r²SCAN run on Th5Rh2 (#15), (20-1) slab finished: E_vac − E_F = 3.29 eV
r²SCAN run on Fe4Ni3 (P-1), (221) surface finished: E_vac − E_F = 4.89 eV
r²SCAN run on Ta2Cr3Si (P63/mmc), (21-30) surface, no spin finished: E_vac − E_F = 4.06 eV
r²SCAN run on Er3Co2Ge4 (#12), (20-1) slab finished: E_vac − E_F = 3.35 eV
r²SCAN run on FeIr2 (#71), (015) slab finished: E_vac − E_F = 4.98 eV
r2SCAN+rVV10 run on Hf2CuSi4 (#63), (101) slab finished: E_vac − E_F = 4.33 eV
r²SCAN run on W6Mo (R-3), (21-30) surface finished: E_vac − E_F = 4.26 eV
r²SCAN run on Pd2InAs (P21/c), (230) surface finished: E_vac − E_F = 4.59 eV
r²SCAN run on NbMoB (Cmcm), (130) surface finished: E_vac − E_F = 4.01 eV
r²SCAN run on hcp Dy (#194), (0001) slab finished: E_vac − E_F = 3.57 eV [lab value: Dy (A3 (hcp), P63/mmc): work function 3.09 eV (thermionic)]
r²SCAN run on TbDy2Ru (Pnma), (100) surface finished: E_vac − E_F = 2.77 eV
r²SCAN run on Ce6ScO12 (#148), (0001) slab finished: E_vac − E_F = 3.53 eV
r²SCAN run on γ''-NbNi3 (I4/mmm), (110) surface, no spin finished: E_vac − E_F = 4.58 eV
r2SCAN+rVV10 run on AgCdSb (#216), (100) slab finished: E_vac − E_F = 4.67 eV
r²SCAN run on Fe2Ni3 (C2/m), (31-1) surface finished: E_vac − E_F = 4.91 eV
r²SCAN run on Mg2IrCu3 (#166), (21-31) slab finished: E_vac − E_F = 3.98 eV
r²SCAN run on Nb5Ge3C (#193), (10-10) slab finished: E_vac − E_F = 4.68 eV
r²SCAN run on La10Sn4O3 (#139), (001) slab finished: E_vac − E_F = 2.72 eV
r²SCAN run on Ti3Nb2Mo (#11), (211) slab finished: E_vac − E_F = 4.49 eV
r²SCAN run on SrAg4Cd (#65), (041) slab finished: E_vac − E_F = 3.44 eV
r²SCAN run on ScHf5Si4 (#83), (120) slab finished: E_vac − E_F = 4.04 eV
r2SCAN+rVV10 run on Nb6MoRu (#166), (11-20) slab finished: E_vac − E_F = 4.52 eV
r²SCAN run on Na2Pd6P (#225), (311) slab finished: E_vac − E_F = 4.00 eV
r²SCAN run on La4ThSb5 (#87), (310) slab finished: E_vac − E_F = 3.45 eV